Calculated properties

bare GaAs(110) surface, surface As atom (bonded to H and 3 Ga; 0.4 Å below the adsorbate-free surface's top heavy atom) beside the adsorbed product of the step H2S → SH* + H* (H2S dissociates at a bond to H), at a coverage of 0.74/nm² / HSE06 ΔSCF on r2SCAN+rVV10 geometries (remark: its lab check passed, but had no case like this; the product may have lower forms) / As 3d5/2 core-level shift with respect to the substrate line: 0.62 eV